{"compound": "ordered BaZr0.5Ti0.5O3", "space_group": "Fm-3m", "system": "biaxial ε∥ = +0.8%, (110) plane", "method": "HSE06", "computed Eg (direct) [eV]": 3.831}
{"compound": "HfZrGe2S8", "space_group": "P2", "method": "PBE", "computed Eg (direct) [eV]": 1.195}